Calculated properties

non-crystalline Ga-Zn oxide of metal composition Ga:Zn = 1:1, Zn atom (neighbours O at 1.89, 1.98, 1.99 and 2.20 Å; nearest metal Ga at 2.82 Å; 2.29 Å from the defect) at an O vacancy (charge +2; the missing O was bonded to 2 Ga and 1 Zn; nearest metals Ga at 1.7 Å, Ga at 2.0 Å, Zn at 2.3 Å, Ga at 2.6 Å and Ga at 2.7 Å) / r2SCAN ΔSCF (remark: not checked against measurements; a learned potential made the glass; without the cell's charged background, about 0.2 eV higher per unit of positive charge) / core-level Zn 2p binding-energy shift (relative to its element's mean in the defect-free film) 0.96 eV
non-crystalline Ga-Zn oxide of metal composition Ga:Zn = 1:5, Zn atom (neighbours O at 1.96, 1.97, 2.00 and 2.07 Å; nearest metal Zn at 2.67 Å; 2.36 Å from the defect) at interstitial H (charge +1; as a hydroxyl; nearest metals Zn at 2.4 Å, Zn at 2.4 Å, Zn at 2.5 Å, Zn at 2.5 Å and Zn at 2.7 Å) / HSE06 ΔSCF on r2SCAN geometries (remark: not checked against measurements; a learned potential made the glass; without the cell's charged background, about 0.2 eV higher per unit of positive charge) / core-level Zn 2p binding-energy shift (relative to its element's mean in the defect-free film) 0.05 eV